Compound, System, Functional, Remark, Electronic reaction energy [eV], Reaction free energy with each gas at 1 bar (200 °C) [eV], Reaction free energy with each gas at 1 bar (300 °C) [eV], Reaction free energy with each gas at 1 bar (400 °C) [eV]
reaction 2 Ni(tmeda)Cl2(g) + 8 SiHCl3(g) → Ni2Si(s) + 2 tmeda(g) + 7 SiCl4(g) + 4 H2(g), tmeda: tetramethylethylenediamine, RPBE//rev-vdW-DF2, "this method missed its lab check, putting depositions too far uphill", -3.04, -4.82, -5.11, -5.41
reaction Ru(CH2CHCHCH2)(PhEt)(g) + 2 (CH3)3CNH2(g) → Ru(s) + 9 C2H4(g) + 2 HCN(g), PhEt: ethylbenzene, RPBE//rev-vdW-DF2, "this method missed its lab check, putting depositions too far uphill", 6.96, -0.22, -1.55, -2.86
reaction 3 Rh(CH2CHCH2)3(g) + 2 Si2H6(g) → Rh3Si4(s) + 9 CH3CHCH2(g) + 3/2 H2(g), -, rev-vdW-DF2, "this method missed its lab check, putting depositions too far uphill", -11.70, -15.59, -16.48, -17.35
reaction Ir(C2H4)2Cp(g) + 19/2 H2(g) → Ir(s) + C2H4(g) + 7 CH4(g), -, optB88-vdW//rev-vdW-DF2, "this method missed its lab check, putting depositions too far uphill", -8.44, -6.10, -5.90, -5.67
the reaction 3/4 NiSi(s) + SiH3Cl(g) → 3/4 NiSi2(s) + 1/4 SiCl4(g) + 3/2 H2(g), -, rev-vdW-DF2, not checked against measurements, -0.20, -0.54, -0.60, -0.66
reaction Rh(EtCp)(cod)(g) + 81/4 O2(g) → Rh(s) + 15 CO2(g) + 21/2 H2O(g), "cod: 1,5-cyclooctadiene", RPBE//rev-vdW-DF2, "this method missed its lab check, putting depositions too far uphill", -82.68, -84.99, -85.57, -86.15
reaction Ni(CH2CHCH2)Cp(g) + 2 SiH4(g) → NiSi2(s) + 8/5 CpH(g) + 21/5 H2(g), -, optB88-vdW//rev-vdW-DF2, "this method missed its lab check, putting depositions too far uphill", -1.36, -2.98, -3.27, -3.58
reaction MoCp(CO)2(NO)(g) + 3 O2(g) → Mo(s) + 3 CO2(g) + HCN(g) + 3 CO(g) + 2 H2(g), -, r2SCAN+rVV10//rev-vdW-DF2, "this method missed its lab check, putting depositions too far uphill", -8.57, -12.35, -13.03, -13.71
reaction 17/4 IrSi(s) + Ir(Me-amd)(CO)2(g) → 7/4 Ir3Si(s) + 1/2 Si3N4(s) + SiO2(s) + 15/4 C(s) + 9/4 CH4(g), "Me-amd: N,N'-dimethylacetamidinate", RPBE//rev-vdW-DF2, "this method missed its lab check, putting depositions too far uphill", -6.35, -6.26, -6.21, -6.15
reaction Nb(N(CH3)2)5(g) + 4 SiH3Cl(g) → NbSi2(s) + 5 CH3NCH2(g) + 2 SiCl2(g) + 17/2 H2(g), -, rev-vdW-DF2, "this method missed its lab check, putting depositions too far uphill", 7.15, -0.87, -2.30, -3.75
reaction 4 CoAl(s) + Co(iPr-amd)2(g) → 4 AlN(s) + 5 Co(s) + 15/2 C(s) + 17/2 CH4(g), "iPr-amd: N,N'-diisopropylacetamidinate", optB88-vdW//rev-vdW-DF2, "this method missed its lab check, putting depositions too far uphill", -12.96, -18.13, -19.04, -19.93
the reaction 2 RuAl(s) + Ru(tmm)(CO)3(g) → Al2O3(s) + 3 Ru(s) + 11/2 C(s) + 3/2 CH4(g), tmm: trimethylenemethane, optB88-vdW//rev-vdW-DF2, "this method missed its lab check, putting depositions too far uphill", -11.56, -11.00, -10.88, -10.75
reaction RhH(PF3)4(g) + SiH3N(CH3)2(g) → RhSi(s) + 4 PF3(g) + CH3NCH2(g) + 5/2 H2(g), -, optB88-vdW//rev-vdW-DF2, "this method missed its lab check, putting depositions too far uphill", 1.69, -2.49, -3.25, -4.01
reaction TaF5(g) + H2(g) + NH3(g) → TaN(s) + 5 HF(g), -, optB88-vdW//rev-vdW-DF2, "this method missed its lab check, putting depositions too far uphill", 3.83, 2.70, 2.46, 2.22
reaction Ir(C2H4)2Cp(g) + 4 AlH(CH3)2(g) → IrAl(s) + AlCp(g) + 2 Al(CH3)3(g) + 2 C2H4(g) + H2(g) + 2 CH4(g), -, RPBE//rev-vdW-DF2, "this method missed its lab check, putting depositions too far uphill", -4.50, -5.84, -6.15, -6.44
"reaction of gaseous MoCl4 with 4 SiH3N(CH3)2(g) to give solid MoSi2, 4 HN(CH3)2(g), 2 SiCl2(g) and 4 H2(g)", -, r2SCAN+rVV10//rev-vdW-DF2, "this method missed its lab check, putting depositions too far uphill", 0.20, -2.55, -3.12, -3.69
reaction Ti(N(CH3)2)3Cp(g) + 13/2 [AlH(CH3)2]2(g) → Al3Ti(s) + Al(CH3)2Cp(g) + 9 Al(CH3)3(g) + 3 HCN(g) + 19/2 H2(g), -, RPBE//rev-vdW-DF2, "this method missed its lab check, putting depositions too far uphill", 8.21, -3.79, -5.97, -8.15
reaction 2 Co(CH2CHCH2)(CO)3(g) + 1/2 Si2Cl6(g) + 5/2 H2(g) → Co2Si(s) + 3/2 CH3CHCH2(g) + 3/4 C2H4(g) + 6 CO(g) + 3 HCl(g), -, r2SCAN+rVV10//rev-vdW-DF2, "this method missed its lab check, putting depositions too far uphill", 5.51, 0.81, -0.12, -1.04
reaction 3 Al3Ti(s) + Ti(N(CH3)2)2Cl2(g) → 2/3 AlCl3(s) + 2 AlN(s) + 4 TiC(s) + 19/3 Al(s) + 6 H2(g), -, rev-vdW-DF2, "this method missed its lab check, putting depositions too far uphill", -6.09, -9.66, -10.12, -10.59
reaction 6 Al(CH3CH(CH2)CH3)3(g) + Ru(tmm)(CO)3(g) → RuAl6(s) + 7 CH3CH(CH3)CH3(g) + 12 CH3C(CH2)CH3(g) + 3 CO(g) + H2(g), tmm: trimethylenemethane, r2SCAN+rVV10//rev-vdW-DF2, "this method missed its lab check, putting depositions too far uphill", 2.17, -10.26, -12.65, -15.01
reaction 31/2 [NiCl2]2(g) + 7 H2(g) + 12 SiH4(g) → Ni31Si12(s) + 62 HCl(g), -, rev-vdW-DF2, "this method missed its lab check, putting depositions too far uphill", -50.74, -62.74, -65.15, -67.60
reaction 14/3 WSi2(s) + W((CH3)3CN)2(N(CH3)2)2(g) → Si3N4(s) + 19/3 SiC(s) + 17/3 WC(s) + 15 H2(g), -, RPBE//rev-vdW-DF2, "this method missed its lab check, putting depositions too far uphill", 0.55, -9.67, -11.10, -12.57
"reaction of gaseous WO2Cl2 with 10 SiH3Cl(g) to give solid WSi2, 6 SiCl2(g), 2 SiO(g) and 15 H2(g)", -, r2SCAN+rVV10//rev-vdW-DF2, "this method missed its lab check, putting depositions too far uphill", 11.13, 3.36, 1.92, 0.46
the reaction 6 RhSi(s) + Si2H6(g) → 2 Rh3Si4(s) + 3 H2(g), -, rev-vdW-DF2, not checked against measurements, -0.63, -1.61, -1.80, -1.98
reaction 1/2 [CoCl2]2(g) + HCHO(g) → Co(s) + CO(g) + 2 HCl(g), -, RPBE//rev-vdW-DF2, "this method missed its lab check, putting depositions too far uphill", -0.05, -1.01, -1.17, -1.34
the reaction Ni(iPr-dad)2(g) + Al(CH3CH(CH2)CH3)3(g) → NiAl(s) + 8 CH3CCH(g) + 4 HCN(g) + 23/2 H2(g), "iPr-dad: 1,4-diisopropyl-1,4-diazabutadiene", rev-vdW-DF2, "this method missed its lab check, putting depositions too far uphill", 26.65, 7.71, 4.48, 1.23
reaction Co(EtCp)2(g) + 4 SiH3Cl(g) → CoSi2(s) + 2 cyclo[C(CHCH3)CHCHCHCH](g) + 2 SiCl2(g) + 7 H2(g), -, optB88-vdW//rev-vdW-DF2, "this method missed its lab check, putting depositions too far uphill", 3.12, -1.07, -1.82, -2.58
reaction 5/2 [Al(N(CH3)2)3]2(g) + TaCl5(g) → Ta(s) + 5 Al(N(CH3)2)2Cl(g) + 5 CH3NCH2(g) + 5/2 H2(g), -, RPBE//rev-vdW-DF2, "this method missed its lab check, putting depositions too far uphill", 6.16, -2.31, -3.86, -5.40
reaction 29/4 Ni2Si(s) + NiCp(NO)(g) → 1/2 Ni31Si12(s) + 1/4 Si3N4(s) + 1/2 SiO2(s) + 15/4 C(s) + 5/4 CH4(g), -, RPBE//rev-vdW-DF2, "this method missed its lab check, putting depositions too far uphill", -5.77, -5.54, -5.49, -5.44
the reaction Ru(tmm)(CO)3(g) + SiH4(g) → RuSi(s) + 2 C2H4(g) + 3 CO(g) + H2(g), tmm: trimethylenemethane, r2SCAN+rVV10//rev-vdW-DF2, "this method missed its lab check, putting depositions too far uphill", 1.40, -1.50, -2.08, -2.65
overall reaction TaCl5(g) + (9/2) Si2H6(g) = TaSi2(s) + (5/2) SiCl2(g) + (9/2) H2(g) + (9/2) SiH4(g), -, RPBE//rev-vdW-DF2, "this method missed its lab check, putting depositions too far uphill", 1.65, -1.94, -2.60, -3.27
conversion of Rh(CH2CHCH2)3(g) + Al(CH3)3(g) into RhAl(s) + 2 CH3CHCH2(g) + 3 C2H4(g), -, optB88-vdW//rev-vdW-DF2, "this method missed its lab check, putting depositions too far uphill", -1.79, -3.93, -4.36, -4.77